Calculated properties

crystal & symmetry & case & method & remark & result \\
\hline
hydroxyl-terminated wurtzite ZnO(0001) with bridging OH at a surface density of 5.6 nm⁻² & - & surface Zn atom (bonded to 3 O, and to N of the adsorbate; 1.3 Å below the adsorbate-free surface's top heavy atom) beside intact adsorbed HNMe2, coverage 0.92 per nm² & r2SCAN+rVV10 & the slab has an unscreened polarization field; a bond of the surface opens & min. Zn-O bond distance 1.94 angstrom; largest bond length d(Zn–O) 1.95 angstrom; Zn–N bond length to the adsorbate 2.11 angstrom \\
Zn4 cluster on Cu(100) & - & lowest form found, unreacted with the surface & RPBE & the same calculation in r2SCAN+rVV10 missed its lab check; a larger cell may hold a lower, longer shape & binding energy per atom relative to isolated adatoms (positive = bound) 0.06 eV; energy required to detach a single atom from the cluster onto the bare surface as an isolated adatom 0.06 eV; energy per atom relative to the bulk metal -0.16 eV; per-atom atomization energy of the supported cluster, to free atoms and the bare surface 0.90 eV; energy required to break up into separate 2- and 2-atom clusters on the surface 0.07 eV \\
rhodium silicide & Pnma & vacancy-assisted rhenium migration, on Rh's site, paired with a vacancy of Rh, axes b < a < c & r2SCAN & this method missed its lab check & activation energy for diffusion with a frozen-in vacancy concentration 2.80 eV \\
Pd-Al compound Pd$_{2}$Al$_{3}$ & P$\bar{3}$m1 & - & r2SCAN & not checked against measurements & ballistic conductance per cross-sectional area of the bulk crystal for [0001] transport at 300 K 0.435 ×10¹⁵ S/m² \\
bare Co(0001) & - & band of the Mo-Cl stretch of Cl bonded to two Co and Mo (one mode per cell) at the reacting site after the step MoCl5 → MoCl4* + Cl*, 0.8 nm² cell & r2SCAN+rVV10 & such values missed their lab check in r2SCAN+rVV10; the product may have lower forms & harmonic frequency ω 306 1/cm \\
Zn$_{2}$SnO$_{4}$ (P$_{4122}$):Al_Zn 12.5%, 3.1×10²¹ cm⁻³ & - & periodic array of neutral dopants, site beside 6 O, at the undoped r2SCAN lattice, no spin-orbit coupling & TASK on r2SCAN geometries & not checked against measurements & free electrons per dopant 1 \\
4H-silicon carbide & - & platinum at an interstitial site, 4H polytype, charge +1, spin 1/2, about C1 symmetry, nucleus: Pt with 3 C at 1.93 to 2.18 Å and 4 Si at 2.14 to 2.53 Å, part of the defect, 1.93 Å from the atom with the most spin & r2SCAN on HSE06 geometries & transition-metal guests' couplings missed their lab check; much of the isotropic part may be the PAW potential's error; the orbital term is left out, and may be large; in a test radical the isotropic part was over 25% off the all-electron value & ¹⁹⁵Pt isotropic hyperfine constant -309 MHz \\
individual Al atom on the (100) surface of Ag & - & - & transition-state theory on r2SCAN+rVV10 & this method missed its lab check on barriers; the prefactor is assumed, and may be tenfold off & surface exchange rate per path for the adatom at 25 °C 170000 s⁻¹; surface exchange rate per path for the adatom at 100 °C 5.7e+06 s⁻¹; surface exchange rate per path for the adatom at 250 °C 3.1e+08 s⁻¹; surface exchange rate per path for the adatom at 400 °C 2.8e+09 s⁻¹ \\